Compound & Symmetry & System & Method & Result \\
\hline
CdO & Fm-3m & at 2 GPa & GGA-PBEsol & density of states within about 0.2 eV of the Fermi level 0.042 states/eV per atom \\
Cs$_2$GeH$_6$ & Fm$\bar{3}$m & - & HSE06@PBE & calculated smallest direct gap 2.922 eV \\